rev-vdW-DF2 predicts that ordered WSe0.25Te1.75 in P3m1, #156 has a crystallographic density Dx of 9.522 g/cm^3, an average nearest-neighbor distance of 2.707 Å, a lattice parameter along the a axis of 3.506 Å, a unit-cell parameter c of 27.98 Å and an average nearest-neighbor distance at the 6-coordinate W site of 2.714 Å.
DFT (PBEsol) predicts that HgVAl4Se8 in F-43m, #216 has a crystallographic density Dx of 5.320 g/cm^3, an average nearest-neighbor distance of 2.528 Å, a lattice parameter along the a axis of 10.74 Å and an average nearest-neighbor distance at the 4-coordinate V site of 2.487 Å.
DFT (PBE) predicts that Y2CdS4 in I-42d, #122 has a crystallographic density Dx of 4.021 g/cm^3, an average nearest-neighbor distance of 2.631 Å, a lattice parameter along the a axis of 9.212 Å, a unit-cell parameter c of 8.146 Å and an average nearest-neighbor distance at the 6-coordinate Y site of 2.762 Å. Experimentally, Y2CdS4 (spinel, Fd-3m) has a density of 3.94 g/cm³ (calculated from X-ray cell).
rVV10 gives ordered Ge0.5Sn0.5O in Cmc21, #36 a crystallographic density Dx of 5.431 g/cm^3, an average nearest-neighbor distance of 1.998 Å, a lattice parameter along the a axis of 4.789 Å, a b-axis lattice constant of 4.988 Å, a unit-cell parameter c of 11.43 Å and an average nearest-neighbor distance at the 4-coordinate Ge site of 2.231 Å.